formula; space group; system; theory; remark; energy relative to the Immm phase [meV/atom]
Pb₂SnS₃; Immm, #71; input structure: Imm2; DFT-r2SCAN; doubtful: the cell's symmetry or starting geometry may have kept it from a lower structure; 0.00
CuSi; P6₃/mmc, #194; -; SCAN; doubtful: it includes the strain energy of another functional's geometry; 360.1
Ti3Ru; P4/mmm; -; PET-OMat-S (machine-learned potential); -; 35.23